## thermal ALD of CoAl on Al/Co-terminated CoAl(110) from Co(Me-amd)2, then Al(N(CH3)2)3, then H2, doses: 10 Pa for 2 s then 100 Pa for 10 s then 100 Pa for 10 s, with 5 s purges, Me-amd: N,N'-dimethylacetamidinate
a mean-field microkinetic model on optB88-vdW//rev-vdW-DF2 (worse than guessing on published processes) results
remark: this model missed its lab check; the window may not be saturated; the model has no sink for the precursor's carbon, so any that stays limits growth
minimum temperature of the ALD window, scanned from 50 to 400 °C: 375 °C

## thermal ALD of Cu on Cu(111) from [Cu(Me-amd)]2, then HI, then H2, doses: 10 Pa for 2 s then 100 Pa for 10 s then 100 Pa for 10 s, with 5 s purges, Me-amd: N,N'-dimethylacetamidinate
a mean-field microkinetic model on rev-vdW-DF2 (worse than guessing on published processes) results
remark: this model missed its lab check; the precursor already loosens a ligand as it lands; the model has no sink for the precursor's carbon, so any that stays limits growth; rests on which adsorbates are assumed to crowd each other
minimum temperature of the ALD window, scanned from 50 to 400 °C: 50 °C